## Hf2CN (space group P4/mmm, tetragonal), neutral V_N center, supercell of 32 atoms
GGA-PBEsol results
density of states N(E) averaged over approximately EF ± 0.4 eV: 0.225 states/eV per atom

## TiSi (space group Cmmm, orthorhombic), neutral Si_Ti center, supercell of 32 atoms
TPSS results
density of states N(E) averaged over approximately EF ± 0.4 eV: 0.602 states/eV per atom

## NbGe2 (space group P6_222, hexagonal)
SCAN results
density of states N(E) averaged over approximately EF ± 0.4 eV: 0.351 states/eV per atom

## CoAgAl2 (space group P4/mmm, tetragonal), Sn_Al center, 1 out of 16
GGA-PBEsol results
density of states N(E) averaged over approximately EF ± 0.4 eV: 0.377 states/eV per atom
spin polarization ratio near the Fermi energy: -4.29 %
cell spin magnetic moment: 4.355 Bohr magnetons
largest local magnetic moment (spin contribution): 0.574 Bohr magnetons

## CoZnO2 (space group P-4m2, tetragonal)
vdW-DF-cx results
density of states N(E) averaged over approximately EF ± 0.4 eV: 0.351 states/eV per atom
largest local magnetic moment (spin contribution): 2.257 Bohr magnetons

## MoGeSi (space group I4mm, tetragonal), W_Mo center, 1 out of 9
GGA-PBE results
density of states N(E) averaged over approximately EF ± 0.4 eV: 0.180 states/eV per atom

## RuIrO4 (space group P-42_1m, tetragonal)
r²SCAN results
density of states N(E) averaged over approximately EF ± 0.4 eV: 0.457 states/eV per atom

## Co2PtNi3Si6 (space group Pm), neutral Ni vacancy (site 2 of 3), 24-atom cell
GGA-PBEsol results
density of states N(E) averaged over approximately EF ± 0.4 eV: 0.321 states/eV per atom

## TaWSi4 (space group C2/m, monoclinic)
GGA-PBEsol results
density of states N(E) averaged over approximately EF ± 0.4 eV: 0.240 states/eV per atom

## SnSi4C3Ge2 (space group P3m1, trigonal)
GFN1-xTB (tight binding) results
density of states N(E) averaged over approximately EF ± 0.4 eV: 0.112 states/eV per atom

## AgTaS3 (space group Cmcm, orthorhombic), P_S center (4-fold site), x_P = 8.33%
r²SCAN results
density of states N(E) averaged over approximately EF ± 0.4 eV: 0.171 states/eV per atom

## TaNbN (space group P31m)
rSCAN results
density of states N(E) averaged over approximately EF ± 0.4 eV: 0.369 states/eV per atom

## Si4GeC3 (space group P-43m, cubic), As_Ge center, 1 out of 4
LDA results
density of states N(E) averaged over approximately EF ± 0.4 eV: 0.047 states/eV per atom

## Zr2W2C3 (space group R3m), neutral C interstitial, 28-atom cell
r²SCAN results
density of states N(E) averaged over approximately EF ± 0.4 eV: 0.326 states/eV per atom

## full-Heusler LiPd2Ge
LDA results
density of states N(E) averaged over approximately EF ± 0.4 eV: 0.439 states/eV per atom

## Ti2RuAl (space group P4/mmm, tetragonal)
vdW-DF-C09 results
remark: doubtful: the average over energy may be far from the value at the Fermi level itself, and can even change the other way
density of states N(E) averaged over approximately EF ± 0.4 eV: 0.801 states/eV per atom